Simulation summary

Formula  Symmetry  Theory  Density of states within about 0.2 eV of the Fermi energy [states/eV per atom]
SrPtZn  P4/nmm, #129  DFT (LDA)  0.347